Computed values

Q: What does DD-RSH-CAM give for Ni on Cu's site in Dy3CuGeSe7 (P63) (remark: 4f levels left out)?
A: The charge-state transition level (1+/0) referenced to the VBM is 2.01 eV and the charge-state transition level (1+/0) under the CBM is 0.27 eV.

Q: What does r2SCAN with HSE06 band edges give for H<sub>i</sub> in X1-La<sub>2</sub>SiO<sub>5</sub> (remark: further charges may be stable)?
A: The charge-state transition level (1+/1-) referenced to the VBM is 3.88 eV and the charge-state transition level (1+/1-) under the CBM is 2.35 eV.

Q: What does r2SCAN+rVV10 with HSE06 band edges give for V<sub>W</sub> in hexagonal tungsten molybdenum selenide W<sub>7</sub>MoSe<sub>16</sub> (P-6m2) (on the 1a site, fractional coordinates 0, 0, 0)?
A: The charge-state transition level (0/1-) referenced to the VBM is 0.49 eV, the charge-state transition level (0/1-) under the CBM is 0.99 eV, the charge-state transition level (1-/2-) referenced to the VBM is 0.97 eV, the charge-state transition level (1-/2-) under the CBM is 0.51 eV, the charge-state transition level (2-/3-) referenced to the VBM is 1.47 eV and the charge-state transition level (2-/3-) under the CBM is 0.01 eV.

Q: What does HSE06 give for Si on Ga's site in Cu2Ga2Te3S (C2) (remark: further charges may be stable)?
A: The charge-state transition level (1+/1-) referenced to the VBM is 1.30 eV and the charge-state transition level (1+/1-) under the CBM is 0.18 eV.

Q: What does HSE06 give for interstitial Ti in Ca2TiO4 (Pnma) (remark: further charges may be stable)?
A: The charge-state transition level (1+/0) referenced to the VBM is 5.18 eV and the charge-state transition level (1+/0) under the CBM is 0.65 eV.

Q: What does r2SCAN+rVV10 with HSE06 band edges give for V<sub>Nb</sub> in triclinic niobium selenide Nb<sub>2</sub>Se<sub>9</sub> (P-1) (site multiplicity 2, Wyckoff letter i, coordinates 0.41, 0.4, 0.36) (remark: further charges may be stable)?
A: The charge-state transition level (0/1-) referenced to the VBM is 0.70 eV and the charge-state transition level (0/1-) under the CBM is 0.78 eV.

Task: estimate the HSE06 result for Mg on Hf's site next to interstitial H in HfZrO4 (Pc) (an ordered alloy).
Answer: charge-state transition level (1-/3-) referenced to the VBM 4.43 eV and charge-state transition level (1-/3-) under the CBM 1.15 eV

Q: What does HSE06 give for Nb on Ti's site next to a vacancy of O in rutile TiO2 (P42/mnm) (remark: sensitive to the host's soft mode; Nb_Ti–v_O(+3) may not be converged)?
A: The charge-state transition level (3+/0) referenced to the VBM is 3.15 eV and the charge-state transition level (3+/0) under the CBM is 0.24 eV.